Computed values

Task: estimate the ωB97M-V/C-PCM//B3LYP-D4 result for Mo-O cleavage by aqueous HO2⁻ (O-O bond preserved) in a MoO2(OH)-OMoO2OH cluster representing MoO3 (3 further explicit waters, etchant at 1 mol/L, a path on which the metal first binds the new group) (remark: this method missed its lab check; includes the metal's uptake of water; the metal may hold too few waters; forms with a further bridge, which can be much lower, were left out).
Answer: Gibbs energy of the reactant complex relative to the separated reactants (25 °C) -96.6 kJ/mol, Gibbs energy of the first intermediate relative to the separated reactants (with the bond whole and a new group other than water on the metal, 25 °C) -96.4 kJ/mol, Gibbs energy of the second transition state relative to the separated reactants (H transfer, 25 °C) -74.1 kJ/mol, Gibbs energy of the second intermediate relative to the separated reactants (with the bond whole and a new group other than water on the metal, 25 °C) -124.1 kJ/mol and Gibbs energy of the product complex relative to the separated reactants (25 °C) -92.5 kJ/mol